- AlAsGaN (P3m1), 9 GPa: LDA (VWN) calculated electronic band gap 0.00 eV
- SSe5Zr3 (P3m1), at the lattice parameters of Sn3SSe5: HSE06+D3(BJ) calculated electronic band gap 1.11 eV
- IrNiV (P6_3/mmc): LDA calculated electronic band gap 0.00 eV
- Al6FeGa2 (P-62m): HSE06 calculated electronic band gap 0.00 eV